Calculated properties

crystal & space group & functional & remark & enthalpy of mixing ΔH_mix from the R32 end members Ir₃Te₂ and Ir₃S₂ [meV/atom] \\
\hline
ordered Ir₃Te₁.₅S₀.₅ & R3, no. 146 & PBEsol & doubtful: the cell and its end members may not have kept one structure & 28.33 \\